DFT results

the reaction Ru(C2H5)Cp(CO)2* + O* → Ru(CH3CH)Cp(CO)2* + OH* on Ru(10-15) precovered with 5.9 O per nm² (1.69 nm² cell) was studied in rev-vdW-DF2 (remark: this method missed its lab check on clean surfaces' barriers; the layer rearranges into a higher form than its reference, and a lower one may exist; the search may have missed a lower arrangement of the layer), where its barrier height from the separately adsorbed reactants equals 1.24 eV.